Simulation summary

Task: estimate the PBEsol result for AlMoTaTi (F-43m, #216) (remark: doubtful: the average over energy may be far from the value at the Fermi level itself, and can even change the other way).
Answer: DOS near EF (about ±0.2 eV) 0.363 states/eV per atom

Task: estimate the HSE06 result for Al2CuAg (I-4m2, #119).
Answer: DOS near EF (about ±0.2 eV) 0.295 states/eV per atom and ⟨vF⟩ 10.87 10⁵ m/s

Task: estimate the LDA result for Ti2GaP (R-3m).
Answer: DOS near EF (about ±0.2 eV) 0.628 states/eV per atom and ⟨vF⟩ 2.357 10⁵ m/s

Q: What does BEEF-vdW give for YMn2Sn2 (I4/mmm) (on the lattice of YMn2Ge2)?
A: The DOS near EF (about ±0.2 eV) is 0.562 states/eV per atom, the spin polarisation near the Fermi level is -27.77 % and the largest single-site spin moment (m_max) is 2.104 μ_B.

Q: What does HSE06 give for Sn3Si4C3 (R3m, #160) (+1% biaxial strain in the (0001) plane) (remark: doubtful)?
A: The DOS near EF (about ±0.2 eV) is 0.076 states/eV per atom.

Task: estimate the r2SCAN+SOC result for BaSbAs (Amm2, #38) (at 4.5 GPa) (remark: doubtful).
Answer: DOS near EF (about ±0.2 eV) 0.257 states/eV per atom

Q: What does PBEsol give for Ta2Si3C5 (P3m1) (-2.25% uniaxial strain along [0001])?
A: The DOS near EF (about ±0.2 eV) is 0.279 states/eV per atom, the energy difference ΔE with respect to the unstrained lattice is 6.476 meV per atom and the axial stress under uniaxial loading (tensile positive) is -7.853 GPa.

Q: What does r2SCAN+SOC give for AlInSc4 (P-6m2, #187) (+4.5% shear strain between [0001] and [1-100])?
A: The DOS near EF (about ±0.2 eV) is 1.258 states/eV per atom, the energy difference ΔE with respect to the unstrained lattice is 6.963 meV per atom and the shear stress σs is 2.243 GPa.

Q: What does optB88-vdW give for Ga2Na2S3Se (P3m1, #156) (at 3 GPa)?
A: The DOS near EF (about ±0.2 eV) is 0.513 states/eV per atom.

Q: What does PBEsol give for InGa3PBi3 (Pmm2) (on the lattice of InGa3PSb3)?
A: The DOS near EF (about ±0.2 eV) is 0.147 states/eV per atom.

Q: What does rev-vdW-DF2 give for Au5Pt (C2/m, #12) (at 12 GPa)?
A: The DOS near EF (about ±0.2 eV) is 0.345 states/eV per atom.

Q: What does BEEF-vdW give for Au4Al3Ca (P4/mmm, #123)?
A: The DOS near EF (about ±0.2 eV) is 0.369 states/eV per atom.

Task: estimate the TASK result for Co2CaO6 (P-31m, #162) (on the lattice of CaIr2O6).
Answer: DOS near EF (about ±0.2 eV) 0.542 states/eV per atom, spin polarisation near the Fermi level -99.64 % and largest single-site spin moment (m_max) 1.542 μ_B

Q: What does EV93 give for TaMoC2 (P6_3/mmc, #194) (on the lattice of MoVC2)?
A: The DOS near EF (about ±0.2 eV) is 0.451 states/eV per atom.

Q: What does HISS give for Ni6TiHf (Cmmm, #65)?
A: The DOS near EF (about ±0.2 eV) is 0.307 states/eV per atom.

Q: What does HSE06 give for Cu2BaP2 (I4/mmm, #139)?
A: The DOS near EF (about ±0.2 eV) is 0.410 states/eV per atom.